{"compound": "HfZr4Nb2N7", "space_group": "Cm, monoclinic", "system": "neutral missing N atom (site 4 of 7), 42-atom cell", "method": "r²SCAN", "mean outward relaxation of the nearest neighbours around the defect [angstrom]": -0.014, "maximum host-atom displacement Δr_max [angstrom]": 0.109}
{"compound": "Be12Ti", "space_group": "C2/m, monoclinic", "system": "neutral missing Be atom (10-fold site), 26-atom cell", "method": "r²SCAN", "mean outward relaxation of the nearest neighbours around the defect [angstrom]": -0.018, "maximum host-atom displacement Δr_max [angstrom]": 0.078}
{"compound": "tetragonal sodium aluminium hydride", "system": "neutral missing Na atom, 60-atom cell", "method": "r²SCAN", "mean outward relaxation of the nearest neighbours around the defect [angstrom]": 0.081, "maximum host-atom displacement Δr_max [angstrom]": 0.157}
{"compound": "Ca2Pt4AuSn3", "space_group": "P-4m2, tetragonal", "system": "neutral antisite Ca on the Sn sublattice (5-fold site), 30-atom cell", "method": "r²SCAN", "mean outward relaxation of the nearest neighbours around the defect [angstrom]": 0.154, "maximum host-atom displacement Δr_max [angstrom]": 0.353}
{"compound": "VSb2Se4", "space_group": "C2/m, monoclinic", "system": "neutral missing Sb atom (site 1 of 2), 28-atom cell", "method": "r²SCAN+rVV10", "mean outward relaxation of the nearest neighbours around the defect [angstrom]": 0.055, "maximum host-atom displacement Δr_max [angstrom]": 0.224}
{"compound": "PbBi3Fe3TiO12", "space_group": "P1, triclinic", "system": "neutral missing Bi atom (site 2 of 3), 40-atom cell", "method": "HSE", "remark": "not the ground state", "mean outward relaxation of the nearest neighbours around the defect [angstrom]": 0.261, "maximum host-atom displacement Δr_max [angstrom]": 0.532}
{"compound": "ordered Ga0.8Al0.2Sb", "space_group": "Cm, monoclinic", "system": "neutral missing Ga atom (site 3 of 4), 30-atom cell", "method": "GGA-PBEsol", "mean outward relaxation of the nearest neighbours around the defect [angstrom]": -0.341, "maximum host-atom displacement Δr_max [angstrom]": 0.406}
{"compound": "Sr4AuN2I", "space_group": "R-3m, rhombohedral", "system": "neutral antisite Au on the I sublattice, 32-atom cell", "method": "r²SCAN", "mean outward relaxation of the nearest neighbours around the defect [angstrom]": -0.044, "maximum host-atom displacement Δr_max [angstrom]": 0.045}